Computed values

Formula	Space group	System	Theory	Result	measured
Ni2PtFeMn2	P4mm	-	DFT (r2SCAN)	unit cell dimension a 2.794 angstrom; lattice parameter c 9.913 angstrom; calculated density 10.26 g/cm³; mean nearest-neighbour distance 2.540 angstrom; shortest interatomic distance d_min 2.498 angstrom	-
Sn3TaS4Se4	Pm	-	r2SCAN+D3(BJ)	unit cell dimension a 6.064 angstrom; b lattice parameter 7.499 angstrom; lattice parameter c 6.475 angstrom; calculated density 5.533 g/cm³; mean nearest-neighbour distance 2.543 angstrom; lattice angle β of the conventional cell 90.04 degrees	-
MAX-phase GaTa2C	-	substitutional Ir impurity at the Ta site, 1 out of 16	DFT (PBEsol)	unit cell dimension a 3.104 angstrom; lattice parameter c 13.35 angstrom; average nearest-neighbor distance at the 3-coordinate dopant site 2.223 angstrom; ΔV/V (per-atom volumes) -0.569 %	-
SnCu2Au2	P4/mbm	-	DFT (r2SCAN)	unit cell dimension a 6.989 angstrom; lattice parameter c 3.361 angstrom; calculated density 12.94 g/cm³; mean nearest-neighbour distance 2.664 angstrom; shortest interatomic distance d_min 2.649 angstrom	-
Al4In2PAs5	Cm	-	DFT (r2SCAN)	unit cell dimension a 13.56 angstrom; b lattice parameter 4.080 angstrom; lattice parameter c 11.57 angstrom	-
HfZn2O4	C2/m	substitutional Sb impurity at the Zn site, 1 out of 10	DFT (r2SCAN)	unit cell dimension a 11.60 angstrom; b lattice parameter 3.247 angstrom; lattice parameter c 5.060 angstrom; average nearest-neighbor distance at the 4-coordinate dopant site 2.284 angstrom; ΔV/V (per-atom volumes) 1.764 %	-
MoSi2-type PdTi2	-	substitutional Mn impurity at the Ti site, 1 out of 18	DFT (r2SCAN)	unit cell dimension a 3.100 angstrom; lattice parameter c 9.910 angstrom; average nearest-neighbor distance at the 14-coordinate dopant site 2.936 angstrom; ΔV/V (per-atom volumes) -0.319 %	-
Hg3Cd5S4Se4	R3m	-	DFT (PBEsol)	unit cell dimension a 4.220 angstrom; lattice parameter c 82.85 angstrom	-
CdK4Cl6	R-3c	substitutional Hg impurity at the Cd site, 1 out of 4	DFT (PBEsol)	unit cell dimension a 11.99 angstrom; lattice parameter c 14.79 angstrom; average nearest-neighbor distance at the 6-coordinate dopant site 2.674 angstrom; ΔV/V (per-atom volumes) 0.209 %	-
GaNiZr4	I422	-	DFT (PBEsol)	unit cell dimension a 6.672 angstrom; lattice parameter c 5.028 angstrom	-
Nb2ZrP	Cmcm	-	DFT (r2SCAN)	unit cell dimension a 3.538 angstrom; b lattice parameter 9.981 angstrom; lattice parameter c 8.022 angstrom	-
Na3TaS4	I-42m	Cd substituting for Na (site 1 of 2), 1 in 15	DFT (r2SCAN)	unit cell dimension a 6.132 angstrom; lattice parameter c 11.86 angstrom; average nearest-neighbor distance at the 4-coordinate dopant site 2.664 angstrom; ΔV/V (per-atom volumes) -0.776 %	-
Zn4La2MgSi3	P-4m2	substitutional Ni impurity at the Zn site (site 3 of 3), 12.5% Ni substitution	DFT (r2SCAN)	unit cell dimension a 4.235 angstrom; lattice parameter c 10.52 angstrom; average nearest-neighbor distance at the 5-coordinate dopant site 2.412 angstrom; ΔV/V (per-atom volumes) -1.881 %	-
Hf6CoGa2	P-62m	-	DFT (r2SCAN)	unit cell dimension a 7.723 angstrom; lattice parameter c 3.324 angstrom	-
MgSc2SnN4	Pmm2	Ti substituting for Sc (site 1 of 2), 1 in 8	DFT (r2SCAN)	unit cell dimension a 3.688 angstrom; b lattice parameter 4.523 angstrom; lattice parameter c 6.354 angstrom; average nearest-neighbor distance at the 5-coordinate dopant site 2.071 angstrom; ΔV/V (per-atom volumes) -0.311 %	-
BeRbCl3	C2/m	substitutional Ba impurity at the Rb site, 1 out of 6	hybrid DFT (HSE06)	unit cell dimension a 11.40 angstrom; b lattice parameter 8.788 angstrom; lattice parameter c 5.446 angstrom; average nearest-neighbor distance at the 14-coordinate dopant site 3.650 angstrom; ΔV/V (per-atom volumes) -1.294 %	-
La2NBi	-	(100) film, about 7 Å thick	DFT (PBEsol)	unit cell dimension a 4.771 angstrom; b lattice parameter 9.414 angstrom; mean nearest-neighbour distance 2.566 angstrom; vertical distance between the top and bottom atoms 4.849 angstrom	-
Al2Ga2InSb5	Cm	substitutional Si impurity at the Ga site (site 1 of 2), 1 out of 6	DFT (r2SCAN)	unit cell dimension a 14.61 angstrom; b lattice parameter 4.438 angstrom; lattice parameter c 10.81 angstrom; average nearest-neighbor distance at the 4-coordinate dopant site 2.641 angstrom; ΔV/V (per-atom volumes) 0.856 %	-
Ga3Fe4V	I4/mmm	substitutional Zn impurity at the Ga site (site 2 of 2), 1 out of 15	DFT (PBEsol)	unit cell dimension a 4.013 angstrom; lattice parameter c 11.34 angstrom; average nearest-neighbor distance at the 8-coordinate dopant site 2.468 angstrom; ΔV/V (per-atom volumes) 0.015 %	-
stibnite Sb2S3	Pnma	Ta substituting for Sb (5-fold site), 1 in 16	r2SCAN+rVV10	unit cell dimension a 11.46 angstrom; b lattice parameter 3.887 angstrom; lattice parameter c 11.16 angstrom; average nearest-neighbor distance at the 5-coordinate dopant site 2.437 angstrom; ΔV/V (per-atom volumes) 0.736 %	-
HfN	P63/mmc	-	DFT (r2SCAN)	unit cell dimension a 3.133 angstrom; lattice parameter c 5.415 angstrom; calculated density 13.89 g/cm³; mean nearest-neighbour distance 2.259 angstrom; shortest interatomic distance d_min 2.259 angstrom	HfN (cubic, Fm-3m): density 13.7 g/cm³ (approximate)
Sr2Ir2GaSi	P4mm	-	DFT (r2SCAN)	unit cell dimension a 4.242 angstrom; lattice parameter c 7.754 angstrom	-
In7Pt2Ca	I4/mmm	-	DFT (r2SCAN)	unit cell dimension a 4.631 angstrom; lattice parameter c 21.60 angstrom	-
W2SeTe3	Cm	P substituting for Se (site 2 of 2), 1 in 4	r2SCAN+rVV10	unit cell dimension a 28.35 angstrom; b lattice parameter 3.485 angstrom; lattice parameter c 6.028 angstrom; average nearest-neighbor distance at the 3-coordinate dopant site 2.395 angstrom; ΔV/V (per-atom volumes) -0.916 %	-